First-principles data

HfF4(-111), reaction Hf(hfac)* + F* + Hhfac(g) → Hf(hfac)2* + HF(g) at a top Hf atom (originally bonded to 6 F), 1.78 nm² cell; HSE06-D3(BJ)//r2SCAN+rVV10 (remark: not checked against measurements); ligand-uptake reaction energy -0.32 eV
(10-14) MgCl2, reaction Mg(OH)* + Cl* + H2O(g) → Mg(OH)2* + HCl(g) at a top Mg atom (originally bonded to 5 Cl), 1.56 nm² cell; ωB97M-V//r2SCAN+rVV10 (remark: not checked against measurements); ligand-uptake reaction energy 0.19 eV
GaF3(01-12) with one added GaF3 unit, reaction Ga* + NH3(g) → Ga(NH3)* at the added Ga atom (originally bonded to 6 F), 2.01 nm² cell; r2SCAN+rVV10 (remark: not checked against measurements); ligand-uptake reaction energy -1.79 eV
m-HfO2(-111) fluorinated to 18.3 F per nm², reaction HfBr2* + F* + HBr(g) → HfBr3* + HF(g) at a top Hf atom (originally bonded to 6 F; already out on the surface, 6.3 Å from its lattice site), in a rebuilt form of the surface, 1.31 nm² cell; ωB97M-V//r2SCAN+rVV10 (remark: not checked against measurements; the surface has many rebuilt forms, and lower ones may exist; the surface is metastable, as it has a lower form); ligand-uptake reaction energy 0.27 eV
bare β-Ga2O3(010), reaction Ga(SCH3)2* + CH3SH(g) → Ga(SCH3)3* + H* (on O) at a top Ga atom (originally bonded to 3 O), 1.37 nm² cell; r2SCAN+rVV10 (remark: not checked against measurements; a state may be metastable; the surface is metastable, as it has a lower form); ligand-uptake reaction energy -1.43 eV
α-PdCl2(110) slab, reaction Pd* + Cl* + Hhfac(g) → Pd(hfac)* + HCl(g) at a top Pd atom (originally bonded to 4 Cl), 1.55 nm² cell; rev-vdW-DF2//r2SCAN+rVV10 (remark: not checked against measurements); ligand-uptake reaction energy 1.18 eV
(110) MgF2, reaction Mg* + F* + C2H6(g) → Mg(C2H5)* + HF(g) at a top Mg atom (originally bonded to 5 F), 1.58 nm² cell; r2SCAN+rVV10 (remark: not checked against measurements); ligand-uptake reaction energy 3.63 eV
β-PbF2(111), reaction PbI* + F* + HI(g) → PbI2* + HF(g) at a top Pb atom (originally bonded to 7 F), 1.35 nm² cell; ωB97M-V//r2SCAN+rVV10 (remark: not checked against measurements; may include a rearrangement of the surface); ligand-uptake reaction energy -0.54 eV
alpha-AlF3 (01-12), 6-fold coordinated site, reaction Al* + F* + Zn(C2H5)2(g) → Al(C2H5)* + ZnF(C2H5)(g) at a top Al atom (originally bonded to 6 F), 1.92 nm² cell; r2SCAN+rVV10 (remark: not checked against measurements); ligand-uptake reaction energy 0.88 eV
(10-14) MnCl2, reaction Mn(PF3)* + PF3(g) → Mn(PF3)2* at a top Mn atom (originally bonded to 5 Cl), 1.58 nm² cell; rev-vdW-DF2//r2SCAN+rVV10 (remark: not checked against measurements; a state may be metastable); ligand-uptake reaction energy 0.40 eV
fluorinated anatase TiO2(101), with 10.3 F per nm², reaction Ti(NMe2)2* + F* + HNMe2(g) → Ti(NMe2)3* + HF(g) at a top Ti atom (originally bonded to 4 O and 2 F), 1.16 nm² cell; r2SCAN+rVV10 (remark: not checked against measurements; a state may be metastable); ligand-uptake reaction energy 1.94 eV
ScF3(100) surface at its five-coordinated site, reaction Sc* + F* + Hacnac(g) → Sc(acnac)* + HF(g) (acnac = 4-iminopent-2-en-2-olate) at a top Sc atom (originally bonded to 5 F), 1.62 nm² cell; rev-vdW-DF2//r2SCAN+rVV10 (remark: not checked against measurements; includes a rearrangement of the surface); ligand-uptake reaction energy -0.30 eV
amorphous-phase ZrF4, reaction Zr* + F* + C2H6(g) → Zr(C2H5)* + HF(g) at a top Zr atom (originally bonded to 6 F), 1.39 nm² cell; ωB97M-V//r2SCAN+rVV10 (remark: not checked against measurements; one site of one small amorphous model); ligand-uptake reaction energy 2.34 eV
β-Si3N4(0001) facet functionalized with F at 6.0/nm² and NH at 6.0/nm², reaction Si* + F* + Hdmae(g) → Si(dmae)* + HF(g) (dmae = 2-dimethylaminoethoxide) at a top Si atom (originally bonded to 3 N and 1 F), 1.50 nm² cell; r2SCAN+rVV10 (remark: not checked against measurements); ligand-uptake reaction energy 0.13 eV
In2O3(111) (bixbyite, Ia-3, fluorinated surface, 3.4 F/nm²), reaction In(OH)2* + F* + H2O(g) → In(OH)3* + HF(g) at a top In atom (originally bonded to 3 O and 3 F), 1.78 nm² cell; r2SCAN+rVV10 (remark: not checked against measurements); ligand-uptake reaction energy 0.26 eV
CoCl2(10-14) plus one CoCl2 unit, reaction Co(hfac)* + Cl* + Hhfac(g) → Co(hfac)2* + HCl(g) at the added Co atom (originally bonded to 4 Cl), 1.49 nm² cell; rev-vdW-DF2//r2SCAN+rVV10 (remark: not checked against measurements); ligand-uptake reaction energy 0.18 eV